{"formula": "Li₂MnIrO₆", "sg": "C2", "xc": "r²SCAN+U", "max. atomic-sphere spin moment m_s [Bohr magnetons]": 2.59}
{"formula": "Cs₂LaGdO₄", "sg": "P3̄m1", "xc": "r2SCAN", "max. atomic-sphere spin moment m_s [Bohr magnetons]": 6.89}
{"formula": "KMn6(P3O10)(P2O7)2", "sg": "P21/m", "xc": "r²SCAN+U", "max. atomic-sphere spin moment m_s [Bohr magnetons]": 4.27, "stabilization energy of the best altermagnetic state over the best competing magnetic state [meV per magnetic atom]": -2.0}
{"formula": "CaFeCoSi₂", "sg": "I4̄m2", "xc": "r2SCAN", "max. atomic-sphere spin moment m_s [Bohr magnetons]": 1.55}
{"formula": "NaMnSeS", "sg": "Pmmn", "xc": "r2SCAN", "max. atomic-sphere spin moment m_s [Bohr magnetons]": 3.67}
{"formula": "CdFe2AsO4", "sg": "C2/c", "xc": "r²SCAN+U", "max. atomic-sphere spin moment m_s [Bohr magnetons]": 3.34, "mean spin-splitting energy over the uppermost 1 eV of the occupied bands [eV]": 0.029, "splitting between spin-up and spin-down bands averaged over the bottom 1 eV of empty states [eV]": 0.028, "stabilization energy of the best altermagnetic state over the best competing magnetic state [meV per magnetic atom]": -1.1}
{"formula": "AgInF₆", "sg": "R3̄", "xc": "r2SCAN", "max. atomic-sphere spin moment m_s [Bohr magnetons]": 0.99}
{"formula": "Mn₃Fe₂", "sg": "R3̄m", "xc": "r2SCAN", "max. atomic-sphere spin moment m_s [Bohr magnetons]": 3.60}
{"formula": "CrPd₆Al", "sg": "Cmmm", "xc": "r2SCAN", "max. atomic-sphere spin moment m_s [Bohr magnetons]": 3.25}
{"formula": "NaReO₂F₂", "sg": "Cmcm", "xc": "r2SCAN", "max. atomic-sphere spin moment m_s [Bohr magnetons]": 0.26}
{"formula": "NiCo₂O₄ (nickel cobaltite)", "sg": "Imma", "xc": "r²SCAN+U", "max. atomic-sphere spin moment m_s [Bohr magnetons]": 1.63}
{"formula": "EuPdGe", "sg": "P21/c", "xc": "r2SCAN", "max. atomic-sphere spin moment m_s [Bohr magnetons]": 6.77, "stabilization energy of the best altermagnetic state over the best competing magnetic state [meV per magnetic atom]": -4.0}